Calculated properties

At the optB88-vdW level, the point defect V_Ag⁰ in Ba2AgAuAs2 (P-6m2) (24-atom cell, μi = μi(pure element)) (remark: doubtful: it includes the strain energy of another functional's geometry) shows an energy of formation of 0.44 eV.

At the LAK level, the point defect V_In⁰ in Sc3In (Pm-3m) (in the scandium-rich limit, using a cell of 32 atoms) (remark: doubtful: it includes the strain energy of another functional's geometry) shows an energy of formation of 2.86 eV.

At the r2SCAN+SOC level, the point defect He_i⁰ in Ag3GeS4 (I-42m) (32-atom cell, μi = μi(pure element)) (remark: doubtful: it includes the strain energy of another functional's geometry) shows an energy of formation of 0.65 eV.

At the r²SCAN level, the point defect B_i⁰ in Fe3Co5 (R-3m) (in the iron-rich limit, using a cell of 32 atoms) shows an energy of formation of 1.78 eV.

At the MACE-MPA-0 (machine-learned potential) level, a neutral Pt vacancy (8-fold site) in BaPt4Al6 (P-6m2) (33-atom cell, from the pure elements) shows an energy of formation of 2.67 eV.

At the r2SCAN+D3(BJ) level, neutral antisite vanadium on the tellurium sublattice in Cu3VS2Te2 (Cmm2) (32-atom cell, μi = μi(pure element)) shows an energy of formation of 4.22 eV.

According to GGA-PBEsol, a neutral Nb vacancy in Nb4ZnSi (P4/mcc) (24-atom cell, from the pure elements) has an energy of formation of 3.38 eV.

According to MACE-MPA-0 (machine-learned potential), the point defect V_Te⁰ (next to 4 Cd and 2 Mg) in ordered Mg0.5Cd0.5Te (C2/m) (48-atom cell, μi = μi(pure element)) has an energy of formation of 0.73 eV.

According to r2SCAN+SOC, a neutral Se vacancy (site 2 of 2) in Zn8S4Se3Te (Pmm2) (32-atom cell, from the pure elements) (remark: doubtful: it includes the strain energy of another functional's geometry) has an energy of formation of 3.84 eV.

At the GGA-PBEsol level, the point defect V_Te⁰ (7-fold site) in SrTe2 (Pnma) (in the strontium-rich limit, using a cell of 24 atoms) shows an energy of formation of -0.16 eV.

At the PET-OMAD-S (machine-learned potential) level, the point defect V_Pd⁰ (6-fold site) in MgZrPd (P31m) (27-atom cell, μi = μi(pure element)) shows an energy of formation of 1.25 eV.

At the r2SCAN+SOC level, the point defect V_Zr⁰ (site 2 of 2) in Zr8ZnN4 (P-1) (26-atom cell, μi = μi(pure element)) (remark: doubtful: it includes the strain energy of another functional's geometry) shows an energy of formation of 3.69 eV.

At the GGA-PBEsol level, a neutral Zn vacancy (site 3 of 3) in La2AgZn4Ge3 (P-4m2) (30-atom cell, from the pure elements) shows an energy of formation of 0.60 eV.

According to LDA, the point defect Ni_Ta⁰ in TaNi5 (F-43m) (in the nickel-rich limit, using a cell of 24 atoms) (remark: doubtful: it includes the strain energy of another functional's geometry) has an energy of formation of 1.96 eV.

According to r²SCAN, the point defect Mg_Zn⁰ (site 1 of 4) in Mg2CdZn4O7 (R3m) (42-atom cell, μi = μi(pure element)) has an energy of formation of -2.49 eV.

At the LDA level, a neutral Ta vacancy in Rb2TaSCl5 (I4mm) (36-atom cell, from the pure elements) (remark: doubtful: it includes the strain energy of another functional's geometry) shows an energy of formation of 6.33 eV.

According to GGA-PBEsol, the point defect Hg_Cd⁰ (site 7 of 7) in ordered Cd0.875Hg0.125S (P3m1) (48-atom cell, μi = μi(pure element)) has an energy of formation of 0.91 eV.

At the r2SCAN-L level, a neutral Zr vacancy (8-fold site) in Zr5Sb3 (P63/mcm) (32-atom cell, Zr-rich) (remark: doubtful: it includes the strain energy of another functional's geometry) shows an energy of formation of 0.85 eV.

According to optB88-vdW, the point defect V_Al⁰ (site 1 of 3) in CaAl3Ge (P1) (25-atom cell, μi = μi(pure element)) (remark: doubtful: it includes the strain energy of another functional's geometry) has an energy of formation of -0.20 eV.

At the GGA-PBEsol level, the point defect H_i⁰ in ScTl2BiS4 (P2/m) (32-atom cell, μi = μi(pure element)) shows an energy of formation of 1.36 eV.

According to N12, a neutral Co vacancy in Fe2CoAl4 (I4/mmm) (28-atom cell, from the pure elements) (remark: doubtful: it includes the strain energy of another functional's geometry) has an energy of formation of 1.69 eV.

According to optB88-vdW, the point defect C_i⁰ in Nb3W5 (Im-3m) (in the tungsten-rich limit, using a cell of 32 atoms) (remark: doubtful: it includes the strain energy of another functional's geometry) has an energy of formation of 0.62 eV.

According to SevenNet-0 (machine-learned potential), the point defect Hf_Ta⁰ (site 2 of 3) in HfTa5C6 (P4/mmm) (48-atom cell, μi = μi(pure element)) has an energy of formation of -0.93 eV.

At the MACE-MPA-0+D3(BJ) (machine-learned potential) level, a neutral In vacancy (site 2 of 4) in In4Ga4Se7Te (P1) (32-atom cell, from the pure elements) shows an energy of formation of 2.41 eV.